First-principles data

We ran DFT-HSE06 on Pb4SSe2Te (R3m) (R3m order with 10% unlike pairs) and found that its total energy minus that of the R3m configuration in which 20% of pairs are unlike is 0.506 meV atom⁻¹.